DFT results

We ran HSE06@PBE on a sheet of BiSbSeTe₂ and found that its calculated band gap is 1.24 eV.